Relaxed structures from a DFT study of Ru(EtCp)2 adsorbed on diamond(100)-(2×1), with one H on each dimer atom

They can include metastable forms and reference structures, such as a clean host or a free molecule. Learned potentials proposed many of the starting structures, and made any amorphous part.

A slab (C142H50Ru), relaxed in r2SCAN+rVV10 with the first 64 atoms held:
193
Lattice="10.0616 0 0 0 10.0616 0 0 0 32" pbc="T T F"
H 0 0.053 5.001
H 2.515 0.054 5
H 5.031 0.055 5
H 7.546 0.054 5
H 0 2.539 5.028
H 2.516 2.54 5.028
H 5.031 2.541 5.029
H 7.546 2.54 5.028
H 0 5.085 5
H 2.516 5.085 5
H 5.031 5.085 5.001
H 7.546 5.085 5
H 0 7.57 5.028
H 2.517 7.57 5.029
H 5.031 7.57 5.028
H 7.545 7.57 5.029
C 0 0.473 6.012
C 2.515 0.473 6.011
C 5.031 0.474 6.012
C 7.546 0.473 6.011
C 0 2.096 6.029
C 2.515 2.097 6.029
C 5.031 2.097 6.03
C 7.546 2.097 6.029
C 0 5.504 6.012
C 2.515 5.504 6.012
C 5.031 5.504 6.012
C 7.546 5.504 6.012
C 0 7.127 6.03
C 2.516 7.127 6.03
C 5.031 7.127 6.029
C 7.546 7.127 6.03
C 1.258 0.11 6.818
C 3.773 0.11 6.818
C 6.288 0.11 6.818
C 8.804 0.11 6.818
C 1.258 2.446 6.843
C 3.773 2.446 6.844
C 6.289 2.446 6.844
C 8.804 2.446 6.843
C 1.258 5.141 6.818
C 3.773 5.141 6.819
C 6.288 5.141 6.819
C 8.804 5.141 6.818
C 1.258 7.477 6.843
C 3.774 7.477 6.843
C 6.288 7.477 6.843
C 8.804 7.477 6.843
C 1.258 3.808 7.638
C 3.773 3.808 7.638
C 6.289 3.808 7.638
C 8.804 3.808 7.638
C 1.258 8.839 7.638
C 3.773 8.839 7.638
C 6.288 8.839 7.638
C 8.804 8.839 7.638
C 1.258 1.258 7.823
C 3.773 1.258 7.823
C 6.288 1.258 7.823
C 8.804 1.258 7.823
C 1.258 6.289 7.823
C 3.773 6.289 7.824
C 6.288 6.289 7.824
C 8.804 6.289 7.823
C 0 3.809 8.563
C 2.515 3.809 8.563
C 5.031 3.809 8.563
C 7.546 3.809 8.563
C 0 8.839 8.563
C 2.515 8.839 8.563
C 5.031 8.839 8.563
C 7.546 8.839 8.563
C 0 1.261 8.675
C 2.515 1.261 8.675
C 5.031 1.261 8.675
C 7.546 1.261 8.675
C 0 6.292 8.675
C 2.515 6.292 8.675
C 5.031 6.292 8.676
C 7.546 6.292 8.675
C 0 2.556 9.456
C 2.515 2.556 9.456
C 5.031 2.556 9.456
C 7.546 2.556 9.456
C 0 7.587 9.457
C 2.515 7.587 9.457
C 5.031 7.587 9.457
C 7.546 7.587 9.457
C 0 0.008 9.568
C 2.515 0.008 9.568
C 5.031 0.008 9.568
C 7.546 0.008 9.568
C 0 5.039 9.569
C 2.515 5.039 9.569
C 5.031 5.039 9.57
C 7.546 5.039 9.569
C 1.258 2.558 10.308
C 3.773 2.558 10.307
C 6.288 2.558 10.308
C 8.805 2.558 10.307
C 1.258 7.589 10.309
C 3.773 7.589 10.308
C 6.289 7.589 10.308
C 8.804 7.589 10.308
C 1.258 0.009 10.494
C 3.773 0.009 10.493
C 6.288 0.008 10.493
C 8.804 0.009 10.493
C 1.258 5.04 10.495
C 3.773 5.04 10.495
C 6.289 5.039 10.496
C 8.804 5.04 10.495
C 1.258 1.37 11.289
C 3.772 1.371 11.286
C 6.289 1.369 11.287
C 8.805 1.371 11.286
C 1.258 3.707 11.314
C 3.773 3.706 11.314
C 6.289 3.705 11.315
C 8.804 3.706 11.314
C 1.258 6.402 11.29
C 3.773 6.402 11.29
C 6.289 6.402 11.29
C 8.804 6.402 11.289
C 1.258 8.738 11.313
C 3.773 8.738 11.313
C 6.289 8.738 11.312
C 8.804 8.738 11.313
C 0 1.72 12.101
C 2.515 1.72 12.102
C 5.029 1.717 12.099
C 7.548 1.717 12.1
C 0 3.343 12.12
C 2.515 3.343 12.12
C 5.03 3.342 12.121
C 7.547 3.341 12.121
C 0 6.753 12.103
C 2.516 6.753 12.103
C 5.031 6.753 12.103
C 7.547 6.754 12.102
C 0 8.376 12.12
C 2.515 8.375 12.12
C 5.031 8.376 12.118
C 7.546 8.377 12.12
H 2.516 1.278 13.104
H 5.024 1.266 13.096
H 7.554 1.265 13.095
H 10.06 1.276 13.103
H 2.516 3.762 13.132
H 5.028 3.765 13.132
H 7.55 3.76 13.133
H 10.06 3.762 13.133
H 2.516 6.312 13.106
H 5.03 6.312 13.105
H 7.549 6.315 13.105
H 10.06 6.312 13.106
H -0.001 8.795 13.132
H 2.513 8.794 13.131
H 5.033 8.799 13.128
H 7.546 8.797 13.131
H 6.221 2.307 14.582
H 3.839 9.973 14.776
H 6.879 5.367 14.99
H 6.011 7.723 14.978
H 2.287 0.262 15.547
H 8.654 1.623 15.537
C 6.418 1.799 15.513
H 5.197 5.415 15.482
H 3.721 2.306 15.577
C 3.363 0.178 15.722
C 6.207 5.709 15.784
C 6.292 7.232 15.912
C 7.706 1.446 16.024
H 7.307 7.548 16.164
C 3.942 1.485 16.268
H 3.532 9.417 16.419
C 5.422 1.396 16.46
H 5.63 7.597 16.7
H 8.794 4.916 16.995
C 6.558 5.011 17.059
H 3.46 1.734 17.218
C 7.513 0.819 17.294
Ru 6.749 2.865 17.369
C 7.878 4.718 17.533
C 6.11 0.787 17.56
H 8.29 0.435 17.936
H 4.567 4.688 18.026
C 5.642 4.597 18.079
H 5.641 0.37 18.439
C 7.775 4.122 18.827
C 6.389 4.046 19.165
H 8.597 3.79 19.443
H 5.98 3.647 20.081
